DFT results

We ran DFT-PBEsol on Mg1 Pd2 Zr1 (Fm3̄m) and found that its calculated energy gap is 0.00 eV.